First-principles data

GaTcTi2 (No. 216); r2SCAN; volume 15.0 Å³ per atom